First-principles data

Calculations on substitutional Cu on the Ni sublattice at the Σ5 (210)/[001] STGB in fluorite NiSi2 (Ni substitutional site, 1.4 Å off the boundary plane, 1 solute/1.30 nm²) with r2SCAN meta-GGA (remark: not checked against measurements) yield a segregation energy from a substitutional site in bulk NiSi2 (negative if bound) of -1.27 eV.